First-principles data

| formula | functional | remark | structural energy difference relative to the Cc form [meV atom⁻¹] |
|---|---|---|---|
| α-cristobalite SiO2 | non-SCC DFTB (tight binding) | - | -4.70 |
| zinc-blende Si0.5Ge0.5 | DFT (r2SCAN) | doubtful: it includes the strain energy of another functional's geometry | 8.07 |